{"formula": "LaBiTe2", "sg": "P4/mmm", "xc": "r2SCAN+rVV10", "total magnetic moment per atom [μ_B/atom]": 0.0}